Calculated properties

According to r²SCAN, S substituting for W at the (103)[010] symmetric tilt grain boundary in C11b WSi2 (one solute atom per 1.00 nm²) (remark: not checked against measurements) has an impurity segregation energy at the most favourable site with respect to a substitutional lattice site in bulk WSi<sub>2</sub> (negative = exothermic) of -1.28 eV.

According to r²SCAN, S substituting for W at the coincidence interface of tetragonal WSi2(110) with N-terminated TiN(111) (substituting for W 0.5 Å from the interface plane, one solute atom per 0.71 nm², matched at 4:9 surface cells, rotated by 0.2°, TiN strained by 1.2% and 0.4%) (remark: not checked against measurements; an idealized interface, with no sites tried inside the TiN) has a bulk-to-segregation-site energy difference for the solute, substitutional in bulk WSi<sub>2</sub> as reference (negative = exothermic segregation) of -3.66 eV.